Calculated properties

When LaIrCu [P-6m2] is calculated with r2SCAN, the D(E) averaged from about 0.2 eV below to about 0.2 eV above EF is 0.672 states/eV per atom, the average Fermi velocity is 3.464 10⁵ m/s, the intraband plasma frequency ωp (isotropic average) is 3.569 eV, the ωp (basal plane) is 3.832 eV, the c-axis Drude plasma frequency is 2.975 eV and the ρ0λ averaged over transport directions is 16.42 10⁻¹⁶ Ω m².
When Pd2AgSn [Fm-3m] is calculated with PBEsol, the D(E) averaged from about 0.2 eV below to about 0.2 eV above EF is 0.381 states/eV per atom, the average Fermi velocity is 9.418 10⁵ m/s, the Hill-averaged shear modulus GH is 24.39 GPa, the isotropic Young's modulus in the Voigt–Reuss–Hill (VRH) scheme is 69.54 GPa, the C11 is 158.4 GPa and the C12 is 154.4 GPa.
We ran r2SCAN on ZrCo₂P₂ [P3̄m1, No. 164] and found that its D(E) averaged from about 0.2 eV below to about 0.2 eV above EF is 0.811 states/eV per atom, its intraband plasma frequency ωp (isotropic average) is 4.062 eV, its ωp (basal plane) is 3.859 eV, its c-axis Drude plasma frequency is 4.440 eV, its ρ0λ averaged over transport directions is 10.03 10⁻¹⁶ Ω m² and its ab-plane ρ × λ is 10.75 10⁻¹⁶ Ω m².
When Co3GaAl2 [P4/mmm] is calculated with WC, the D(E) averaged from about 0.2 eV below to about 0.2 eV above EF is 0.559 states/eV per atom.